[PBEsol] Sb4S3Te3 (space group Cm), (010) surface, 6.1 Å film (remark: doubtful): WF = 4.68 eV
[PBEsol] BaPtSi3 (space group I4mm), (100) surface, 6.6 Å film: WF = 3.71 eV
[rev-vdW-DF2] rock salt titanium mononitride, (110) surface plane, 6.0 Å film: WF = 3.57 eV [experiment: TiN (Fm-3m): work function 3.74 eV]
[r²SCAN+SOC] TaSiC2, (11-20) film, about 10 Å thick (on the ordered crystal's own axes), with Nb for the outermost Ta: WF = 3.90 eV
[PBEsol] HfTa4C5 (space group C2/m), (100) surface, 4.6 Å film: WF = 4.52 eV
[PW91] TiPtSi (space group Pnma), (010) surface, 5.7 Å film: WF = 4.61 eV
[PBE] Ta2VC3 (space group Immm), (010) surface plane, 8.7 Å film: WF = 3.69 eV
[LDA] BaCuNiAs2 (space group I-4m2), (100) surface plane, 8.4 Å film: WF = 4.11 eV
[LDA] TiNiSi2 (space group Pmn21), (100) surface, 3.8 Å film: WF = 4.70 eV
[r2SCAN] RuCo2 (space group C2/m), (001) surface plane, 11.4 Å film (remark: doubtful): WF = 4.31 eV
[PBE] ordered Ta0.5Nb0.5P (space group Imm2), (010) surface plane, 10.0 Å film: WF = 4.75 eV
[optB88-vdW] TiCu2, (001) film, about 9 Å thick (on the ordered crystal's own axes), with Si for the outermost Cu: WF = 3.39 eV